First-principles data

With GGA-PBEsol, we obtain for Zr₂Hf₄Mg₃ (space group P1̄) a lowest zone-center optical phonon frequency (negative if imaginary) of 78.93 cm-1.
Calculations on GaVF₆ (space group R3̄) (+1.5% biaxial strain in the (0001) plane) with HSE yield a lowest zone-center optical phonon frequency (negative if imaginary) of 84.90 cm-1.